When SiO₂(0001) (α-quartz, initially bare, Si-O-Si terminated) after O → 2 F substitution at 0.7 sites/nm² (lateral cell area of 1.44 nm²) is calculated with HSE06//r²SCAN+rVV10, the shift of the vacuum level from the unmodified surface (against the potential deep in the slab) is 0.06 eV.
When an O atom (bonded to 3 In and 1 Zn; 3.61 Å from the defect) at interstitial H (charge +1; as a hydroxyl; nearest metals In at 2.6 Å, Zn at 2.7 Å, In at 2.8 Å, Ga at 3.0 Å and In at 3.1 Å) in low-density amorphous structure of InGaZnO₄ at 5.53 grams per cubic centimetre is calculated with r2SCAN meta-GGA (remark: such values missed their lab check; a learned potential made the glass), the quadrupole coupling C_Q of ¹⁷O is 2.75 MHz and the field-gradient asymmetry η is 0.73.
We ran ωB97X-D3(BJ) on gaseous SnO⁺ (doublet, cation of: tin monoxide) and found that its Sn-O distance is 1.967 Å.
We ran harmonic transition-state theory on optB88-vdW//rev-vdW-DF2 on the reaction Ru(acac)* + H* → Ru* + Hacac* on Ru(10-11) (Hacac: acetylacetone (enol), acac: acetylacetonate) (remark: the same calculation in rev-vdW-DF2 missed its lab check on barriers; close to its periodic image, so may depend on the cell's size; the saddle is only one stage's, and another may be higher; DFT didn't follow the whole path) and found that its log10 of the forward rate constant in s⁻¹ (200 °C, per site at unit coverages) is -3.7, its log10 of the forward rate constant in s⁻¹ (300 °C, per site at unit coverages) is -0.8, its log10 of the forward rate constant in s⁻¹ (400 °C, per site at unit coverages) is 1.3 and its log10 of the backward rate constant in s⁻¹ (300 °C, per site at unit coverages) is 6.1.